Simulation summary

Q: What does PBE give for Pt2CuAl6 (space group I4/mmm)?
A: The a-axis lattice constant is 4.160 Å, the c lattice constant is 17.77 Å, the mass density is 6.649 g cm⁻³, the mean distance to the closest neighbouring atom is 2.543 Å, the shortest bond length from Cu to its first coordination sphere is 2.522 Å and the longest Cu–neighbour distance in the first coordination sphere is 2.522 Å.

Task: estimate the SevenNet-0 (machine-learned potential) result for orthorhombic CTi₂O₆ (space group C222).
Answer: formation enthalpy -2.38 eV atom⁻¹

Task: estimate the r2SCAN result for tetragonal LiYHf₂O₆ (space group P4/mmm).
Answer: calculated band gap 3.65 eV

Task: estimate the PBE result for orthorhombic KLaRu₂O₆ (space group Amm2).
Answer: formation enthalpy -1.65 eV atom⁻¹

Q: What does r²SCAN+D3(BJ) give for monoclinic RuO₄ (space group C2/c) (+0.75% biaxial strain in the (100) plane) (remark: doubtful)?
A: The hole effective mass mh* harmonically averaged over directions is 4.338 m_e.

Task: estimate the LDA result for tetragonal SnF₂ (space group P4₁2₁2) (+1.6% uniaxial strain along [100]) (remark: doubtful: it includes the strain energy of another functional's geometry).
Answer: strain energy per atom 1.907 meV atom⁻¹

Q: What does r2SCAN give for tetragonal Al₃In (space group I4/mmm) (+2% biaxial strain in the (001) plane) (remark: doubtful: the k-mesh, or the interpolation on it, may be too coarse)?
A: The wavenumber of the lowest-lying optical phonon at the Brillouin zone centre (negative if imaginary) is 137.1 1/cm.

Task: estimate the r2SCAN result for trigonal In₃Al₃P₂Sb₄ (space group P3m1) (at 0.5 GPa).
Answer: volume 28.8 Å³ per atom

Q: What does SevenNet-l3i5 (machine-learned potential) give for CoAuSi2 (space group Pmn21)?
A: The volume is 14.8 Å³ per atom.

Q: What does SevenNet-0 (machine-learned potential) give for tetragonal MnRuPt₃Ni₃ (space group P4mm) (remark: doubtful: it relaxed to a cell whose proportions differ from the given one's by over 8%)?
A: The volume is 13.1 Å³ per atom.

Task: estimate the SevenNet-l3i5 (machine-learned potential) result for monoclinic AlNbO₄ (space group C2/m) (-1.5% biaxial strain in the (001) plane) (remark: without LO-TO splitting).
Answer: maximum zone-center phonon frequency (no LO-TO splitting) 920 1/cm

Task: estimate the SCC-DFTB (tight binding) result for open-framework Si (Si24) (-0.75% biaxial strain in the (001) plane) (remark: without LO-TO splitting).
Answer: maximum zone-center phonon frequency (no LO-TO splitting) 529 1/cm
Measurements on unstrained Si (diamond, Fd-3m) find a highest zone-centre phonon of 521 cm⁻¹ (Raman scattering).